Computed values

We ran r²SCAN+rVV10 on adsorbed SO<sub>2</sub> on alpha-quartz SiO<sub>2</sub>(0001), 9.7 geminal SiOH/nm² (undissociated, 0.70 molecules/nm²) and found that its smallest H-acceptor separation among surface-donated O-H···O hydrogen bonds is 1.81 angstrom and its largest S-O bond length change upon adsorption is 0.012 angstrom. We ran r²SCAN+rVV10 on SiMeCl3 adsorbed on Si(100)-(2×1), with one OH and one H on each dimer, and every OH on the same side of the row (undissociated, 0.85 molecules/nm²) (remark: the clean slab may have lower forms) and found that its shortest H···Cl hydrogen-bond distance (surface O-H donor) is 2.58 angstrom, its largest Si-Cl bond length change upon adsorption is 0.014 angstrom, its largest Si-C bond length change upon adsorption is -0.005 angstrom and its largest C-H bond length change upon adsorption is 0.001 angstrom. When hexafluorobutadiene adsorbed on amorphous Al2O3 with 7.2 OH per nm² (undissociated, 0.90 molecules/nm²) is calculated with r²SCAN+rVV10 (remark: one small patch, and a learned potential made the glass; the surface is metastable, as it has a lower form), the shortest H···F hydrogen-bond distance (surface O-H donor) is 2.01 angstrom and the largest C-F bond length change upon adsorption is 0.025 angstrom. We ran r²SCAN+rVV10 on NH2 adsorbed on AlN(0001), with NH2 on three in four of the top Al atoms and NH3 on the rest (undissociated, 1.00 molecules/nm²) (remark: the slab has an unscreened polarization field) and found that its smallest H-acceptor separation among surface-donated N-H···N hydrogen bonds is 2.33 angstrom and its largest N-H bond length change upon adsorption is -0.001 angstrom. When pyrrole adsorbed on amorphous Si3N4 with 4.3 NH2 and 4.3 NH per nm² (undissociated, 0.86 molecules/nm²) is calculated with r²SCAN+rVV10 (remark: one small patch, and a learned potential made the glass; the surface is metastable, as it has a lower form), the shortest H-bond length, N-H···N, measured from the adsorbate's H to the acceptor N is 2.04 angstrom and the largest N-H bond length change upon adsorption is 0.019 angstrom. We ran r²SCAN+rVV10 on tricarbonyl(1,3-cyclohexadiene)ruthenium adsorbed on hydroxylated anatase TiO2(001), with 4.7 terminal OH per nm² (undissociated, 0.78 molecules/nm²) (remark: the real surface's reconstruction is left out) and found that its smallest H-acceptor separation among surface-donated O-H···O hydrogen bonds is 2.05 angstrom and its largest Ru-C bond length change upon adsorption is 0.019 angstrom. When Si(OEt)4 adsorbed on 4H-SiC(0001), with one OH on each top Si atom (undissociated, 0.56 molecules/nm²) is calculated with r²SCAN+rVV10 (remark: an idealized termination), the smallest H-acceptor separation among surface-donated O-H···O hydrogen bonds is 1.91 angstrom and the largest C-O bond length change upon adsorption is 0.012 angstrom. We ran r²SCAN+rVV10 on HCl on NH-terminated θ-TaN(0001), a complete NH layer occupying the next N sites (undissociated, 1.12 molecules/nm²) (remark: an idealized termination; at best metastable, as a reacted form is lower in r2SCAN+rVV10) and found that its smallest H-acceptor separation among adsorbate-donated Cl-H···N hydrogen bonds is 2.32 angstrom and its largest Cl-H bond length change upon adsorption is 0.039 angstrom.